DFT results

crystal	symmetry	system	method	result
CsRbNa₂Se₂	P4mm	-	r2SCAN+D3(BJ)	formation energy -1.34 eV per atom
BeAl2SiP4	I-42m	-	RPA@r2SCAN	formation energy -0.62 eV per atom
Ag₃Sb₁₁	Cm	-	DFT-HSE06	calculated smallest direct gap 1.010 eV; hole mass (harmonic mean over directions) 0.564 m_e
SrAg2S2	P-3m1	-	DFT (LDA)	elastic constant C13 51.52 GPa; elastic constant C33 113.3 GPa; elastic constant C44 22.02 GPa; Poisson's ratio (Hill average) 0.336; longitudinal speed of sound in a polycrystal 4.325 km/s; transverse speed of sound in a polycrystal 2.152 km/s
CdInAsS	R3m	-	DFT-PBEsol	elastic constant C44 18.82 GPa; Poisson's ratio (Hill average) 0.328; longitudinal speed of sound in a polycrystal 4.086 km/s; transverse speed of sound in a polycrystal 2.065 km/s; elastic Debye temperature 230.9 K
Fe₃Ni₅	P2/m	-	DFT-r2SCAN	net magnetic moment 1.54 μB per atom
Cu₂CdSnSSe₃	Cm	-	DFT-r2SCAN	density 5.500 g/cm³; mean distance to the nearest neighbour 2.396 Å; lattice constant a 8.174 Å; lattice constant b 8.183 Å; lattice constant c 6.964 Å; β of the conventional cell 125.6 °
TiNiCuSi₂	I-4m2	fixed ZrNiCuSi₂ cell	HISS	calculated band gap 0.00 eV